Calculated properties

- PtSe2 (P-3m1, trigonal), in the unit cell of PtS2: PBE+D3(BJ) average nearest-neighbor distance 2.465 angstrom, ⟨d⟩ from the Se site to its 3 NNs 2.465 angstrom
- PtNiSi2 (Pmc21, orthorhombic), ε_biax = +2% in the (010) plane, all other strains zero: DFT (LDA) average nearest-neighbor distance 2.326 angstrom, minimum first-shell distance around Si 2.306 angstrom, distance from silicon to the furthest atom in its first coordination sphere 2.805 angstrom
- Sc4GaN5 (I4/mmm, tetragonal), in the unit cell of Sc4InN5: DFT-PBE average nearest-neighbor distance 2.245 angstrom, ⟨d⟩ from the Ga site to its 6 NNs 2.262 angstrom
- Cd2SSe (Pmn21, orthorhombic), strained +3.6% in shear between [100] and [010]: DFT (LDA) average nearest-neighbor distance 2.513 angstrom, minimum first-shell distance around Se 2.576 angstrom, distance from selenium to the furthest atom in its first coordination sphere 2.599 angstrom
- MnNiO2 (C2/m, monoclinic), in the unit cell of FeNiO2: DFT-PBEsol average nearest-neighbor distance 2.065 angstrom, ⟨d⟩ from the Mn site to its 6 NNs 2.090 angstrom
- ZrNi4Ag (F-43m, cubic), in the unit cell of ZrNi4Zn: DFT-PBEsol average nearest-neighbor distance 2.493 angstrom, ⟨d⟩ from the Ag site to its 16 NNs 2.802 angstrom
- HgZn3S2Te2 (P3m1, trigonal), ε_biax = -3% in the (0001) plane, all other strains zero: DFT-PBEsol average nearest-neighbor distance 2.408 angstrom, minimum first-shell distance around Te 2.535 angstrom, distance from tellurium to the furthest atom in its first coordination sphere 2.730 angstrom
- CaCu2O2 (I41/amd, tetragonal), ε_biax = +2% in the (001) plane, all other strains zero: DFT-PBE average nearest-neighbor distance 1.950 angstrom, minimum first-shell distance around Cu 1.865 angstrom, distance from copper to the furthest atom in its first coordination sphere 1.865 angstrom
- Cd3SSe2 (Cm, monoclinic), -1.5% [001] uniaxial strain, lateral dimensions fixed: DFT-r2SCAN average nearest-neighbor distance 2.581 angstrom, minimum first-shell distance around Se 2.625 angstrom, distance from selenium to the furthest atom in its first coordination sphere 2.660 angstrom
- Sr2ZnBi2 (Ibam, orthorhombic), in the unit cell of Ba2ZnBi2: DFT-PBE average nearest-neighbor distance 3.116 angstrom, ⟨d⟩ from the Sr site to its 8 NNs 3.602 angstrom
- WSeTe (P-6m2), on the lattice of ReSeTe: rev-vdW-DF2 average nearest-neighbor distance 2.649 angstrom, ⟨d⟩ from the W site to its 6 NNs 2.649 angstrom
- LiFeAs2O7 (C2, monoclinic), in the unit cell of LiScAs2O7: DFT-PBEsol average nearest-neighbor distance 1.777 angstrom, ⟨d⟩ from the Fe site to its 6 NNs 2.042 angstrom